Computed values

| crystal | case | method | remark | result |
|---|---|---|---|---|
| amorphous indium gallium oxide with an atomic In:Ga ratio of 1:5 | Ga atom (bonded to 5 O at 1.82 to 2.01 Å), defect-free, melt-quenched sample 5 | r2SCAN with semicore states | such values missed their lab check; a learned potential made the glass | quadrupole coupling C_Q of ⁷¹Ga 22.2 MHz |
| amorphous In-Ga oxide (In:Ga = 1:2) | Ga atom (bonded to 4 O at 1.83 to 1.90 Å), defect-free, quenched sample 5 | r2SCAN with semicore states | such values missed their lab check; a learned potential made the glass | quadrupole coupling C_Q of ⁷¹Ga 10.8 MHz |
| amorphous multicomponent oxide with In, Ga and Zn cations in a mole ratio of 1:2:1 | Ga atom (bonded to 4 O at 1.83 to 1.89 Å), defect-free, melt-quenched sample 7 | LAK on r2SCAN geometries | such values missed their lab check; a learned potential made the glass | quadrupole coupling C_Q of ⁷¹Ga 9.1 MHz |
| amorphous multicomponent oxide with In, Ga and Zn cations in a mole ratio of 1:4:1 | Ga atom (bonded to 4 O; 2.78 Å from the defect) at an O vacancy holding two H (charge 0; as two H on metals; the missing O was bonded to 1 In, 1 Ga and 1 Zn; nearest metals Zn at 2.1 Å, Ga at 2.2 Å, In at 2.6 Å, Ga at 2.8 Å and Zn at 3.1 Å) | r2SCAN | such values missed their lab check; a learned potential made the glass; the sign means little, as η is near 1 | quadrupole coupling C_Q of ⁷¹Ga 13.0 MHz; field-gradient asymmetry η 0.90 |
| low-density a-InGaZnO4 (ρ = 5.53 g/cm³) | Ga atom (bonded to 4 O; to 5 O without the defect; 2.44 Å from the defect) at an O vacancy with one H 4.3 Å away (charge +1; as H on metal; the missing O was bonded to 3 Ga and 1 Zn; the metals nearest to the vacant site are Ga at 2.1 Å, Zn at 2.2 Å, Ga at 2.4 Å, Ga at 2.5 Å and Ga at 3.1 Å) | HSE06 on r2SCAN geometries | such values missed their lab check; a learned potential made the glass; the structure isn't a minimum in HSE06 | quadrupole coupling C_Q of ⁷¹Ga -16.7 MHz |
| amorphous gallium zinc oxide with an atomic Ga:Zn ratio of 1:5 | Ga atom (bonded to 4 O; 2.88 Å from the defect) at an O vacancy holding two H (charge +2; as one H on metal and a hydroxyl; the missing O was bonded to 2 Ga and 1 Zn; nearest metals Ga at 1.7 Å, Zn at 2.0 Å, Ga at 2.9 Å, Zn at 3.0 Å and Ga at 3.3 Å) | LAK on r2SCAN geometries | such values missed their lab check; a learned potential made the glass | quadrupole coupling C_Q of ⁷¹Ga -16.2 MHz |
| amorphous In-Ga oxide (In:Ga = 2:1) | Ga atom (bonded to 5 O; 3.70 Å from the defect) at interstitial H (charge -1; as a hydroxyl; nearest metals In at 2.1 Å, In at 2.4 Å, In at 2.4 Å, In at 2.7 Å and In at 2.8 Å) | LAK on r2SCAN geometries | such values missed their lab check; a learned potential made the glass; the structure isn't a minimum in HSE06; it may ionize in a larger cell; metals trap two of the electrons, and in HSE06 such forms are almost never as stable as charge +1 | quadrupole coupling C_Q of ⁷¹Ga -26.9 MHz |
| amorphous gallium zinc oxide with an atomic Ga:Zn ratio of 5:1 | Ga atom (bonded to 4 O at 1.81 to 1.86 Å) (the higher in coupling of 2 such), defect-free, melt-quenched sample 6 | LAK on r2SCAN geometries | such values missed their lab check; a learned potential made the glass; the sign means little, as η is near 1 | quadrupole coupling C_Q of ⁷¹Ga 14.2 MHz |
| amorphous In-Ga-Zn oxide (In:Ga:Zn = 1:3:6) | Ga atom (bonded to 4 O at 1.83 to 1.93 Å), defect-free, quenched sample 6 | LAK on r2SCAN geometries | such values missed their lab check; a learned potential made the glass | quadrupole coupling C_Q of ⁷¹Ga 14.3 MHz |
| amorphous gallium zinc oxide with an atomic Ga:Zn ratio of 2:1 | Ga atom (with a share of the trapped electrons; neighbours O at 1.87, 1.89 and 1.97 Å; nearest metal Ga at 2.43 Å; 3.09 Å from the defect) at interstitial H (charge -1; as a hydroxyl; nearest metals Ga at 2.5 Å, Ga at 2.5 Å, Ga at 2.6 Å, Ga at 3.0 Å and Ga at 3.1 Å) | HSE06 on r2SCAN geometries | such values missed their lab check; a learned potential made the glass; metals trap two of the electrons; includes a lasting rearrangement of the glass; the sign means little, as η is near 1 | quadrupole coupling C_Q of ⁷¹Ga 24.0 MHz; field-gradient asymmetry η 0.87 |
| amorphous multicomponent oxide with In, Ga and Zn cations in a mole ratio of 5:1:6 | Ga atom (bonded to 4 O at 1.85 to 1.90 Å), defect-free, melt-quenched sample 5 | LAK on r2SCAN geometries | such values missed their lab check; a learned potential made the glass; the sign means little, as η is near 1 | quadrupole coupling C_Q of ⁷¹Ga 25.2 MHz |
| amorphous Ga2O3 | Ga atom (bonded to 4 O at 1.84 to 1.87 Å) (the lower in coupling of 2 such), defect-free, melt-quenched sample 5 | LAK on r2SCAN geometries | such values missed their lab check; a learned potential made the glass | quadrupole coupling C_Q of ⁷¹Ga -13.2 MHz |
| amorphous multicomponent oxide with In, Ga and Zn cations in a mole ratio of 3:2:1 | Ga atom (bonded to 4 O at 1.82 to 1.87 Å) (the higher in coupling of 2 such), defect-free, melt-quenched sample 6 | LAK on r2SCAN geometries | such values missed their lab check; a learned potential made the glass | quadrupole coupling C_Q of ⁷¹Ga 19.7 MHz |
| amorphous gallium zinc oxide with an atomic Ga:Zn ratio of 1:2 | Ga atom (bonded to 4 O; to 5 O without the defect; 2.18 Å from the defect) at an O vacancy with one H 2.1 Å away (charge +1; as H on metal; the missing O was bonded to 3 Ga; the metals nearest to the vacant site are Ga at 1.9 Å, Ga at 2.2 Å, Ga at 2.4 Å, Zn at 2.6 Å and Zn at 2.7 Å) | HSE06 on r2SCAN geometries | such values missed their lab check; a learned potential made the glass | quadrupole coupling C_Q of ⁷¹Ga -13.0 MHz |
| amorphous indium gallium oxide with an atomic In:Ga ratio of 3:1 | Ga atom (bonded to 4 O at 1.81 to 1.93 Å), defect-free, melt-quenched sample 5 | LAK on r2SCAN geometries | such values missed their lab check; a learned potential made the glass; the sign means little, as η is near 1 | quadrupole coupling C_Q of ⁷¹Ga 17.6 MHz |
| amorphous multicomponent oxide with In, Ga and Zn cations in a mole ratio of 1:1:2 | Ga atom (bonded to 4 O; 2.32 Å from the defect) at an O vacancy (charge +2; the missing O was bonded to 1 In, 1 Ga and 1 Zn; nearest metals In at 2.2 Å, Ga at 2.3 Å, Zn at 2.4 Å, Zn at 3.2 Å and Zn at 3.3 Å) | r2SCAN | such values missed their lab check; a learned potential made the glass | quadrupole coupling C_Q of ⁷¹Ga 38.2 MHz; field-gradient asymmetry η 0.31 |
| amorphous gallium zinc oxide with an atomic Ga:Zn ratio of 1:1 | Ga atom (bonded to 5 O; to 4 O without the defect; 3.56 Å from the defect) at interstitial H (charge -1; as H on metal; nearest metals Zn at 1.6 Å, Zn at 1.7 Å, Ga at 2.8 Å, Ga at 3.3 Å and Zn at 3.4 Å) | HSE06 on r2SCAN geometries | such values missed their lab check; a learned potential made the glass; usually not the lowest form at this charge; includes a lasting rearrangement of the glass | quadrupole coupling C_Q of ⁷¹Ga -10.4 MHz |
| amorphous multicomponent oxide with In, Ga and Zn cations in a mole ratio of 10:1:1 | Ga atom (bonded to 4 O at 1.83 to 1.87 Å), defect-free, melt-quenched sample 7 | r2SCAN with semicore states | such values missed their lab check; a learned potential made the glass | quadrupole coupling C_Q of ⁷¹Ga -11.7 MHz |
| amorphous multicomponent oxide with In, Ga and Zn cations in a mole ratio of 1:3:2 | Ga atom (bonded to 4 O; 3.42 Å from the defect) at an O vacancy holding two H (charge +2; as one H on metal and a hydroxyl; the missing O was bonded to 2 Ga and 2 Zn; nearest metals Zn at 1.5 Å, Ga at 1.9 Å, Zn at 2.2 Å, Ga at 2.3 Å and Ga at 3.3 Å) | HSE06 on r2SCAN geometries | such values missed their lab check; a learned potential made the glass | quadrupole coupling C_Q of ⁷¹Ga 15.0 MHz |
| amorphous multicomponent oxide with In, Ga and Zn cations in a mole ratio of 4:1:1 | Ga atom (bonded to 4 O; 3.95 Å from the defect) at an O vacancy (charge 0; the missing O was bonded to 2 In, 1 Ga and 1 Zn; nearest metals Zn at 1.7 Å, Ga at 2.0 Å, In at 2.4 Å, In at 2.6 Å and Ga at 3.2 Å) | HSE06 on r2SCAN geometries | such values missed their lab check; a learned potential made the glass | quadrupole coupling C_Q of ⁷¹Ga 9.2 MHz |
| amorphous multicomponent oxide with In, Ga and Zn cations in a mole ratio of 2:1:1 | Ga atom (bonded to 5 O and 1 H; to 5 O without the defect; 1.89 Å from the defect) at interstitial H (charge -1; as H on metal; nearest metals In at 1.8 Å, Ga at 1.9 Å, Ga at 2.7 Å, Ga at 3.2 Å and In at 3.2 Å) | LAK on r2SCAN geometries | such values missed their lab check; a learned potential made the glass; the structure isn't a minimum in HSE06; usually not the lowest form at this charge; includes a lasting rearrangement of the glass | quadrupole coupling C_Q of ⁷¹Ga 6.8 MHz |
| amorphous multicomponent oxide with In, Ga and Zn cations in a mole ratio of 5:1:3 | Ga atom (bonded to 4 O; 3.62 Å from the defect) at an O vacancy (charge 0; the missing O was bonded to 3 In and 1 Zn; nearest metals Zn at 1.7 Å, In at 2.0 Å, In at 2.2 Å, In at 2.8 Å and Zn at 3.0 Å) | r2SCAN | such values missed their lab check; a learned potential made the glass; it may ionize in a larger cell | quadrupole coupling C_Q of ⁷¹Ga -20.8 MHz; field-gradient asymmetry η 0.66 |
| amorphous multicomponent oxide with In, Ga and Zn cations in a mole ratio of 1:1:4 | Ga atom (bonded to 4 O at 1.84 to 1.88 Å) (the higher in coupling of 2 such), defect-free, melt-quenched sample 6 | r2SCAN with semicore states | such values missed their lab check; a learned potential made the glass | quadrupole coupling C_Q of ⁷¹Ga 16.6 MHz |